First-principles data

Compound; Space group; Theory; Formation energy from the elements [eV/atom]
lanthanum manganese boride LaMn₂B₆; Immm; r²SCAN; -0.53
anti-Ruddlesden–Popper Ca4As2O; I4/mmm; r²SCAN; -1.95
niobium vanadium germanide Nb₂V₃Ge; R3̄m; GGA-PBEsol; -0.27
calcium iron oxide CaFeO₂; R3̄m; r2SCAN+U; -2.34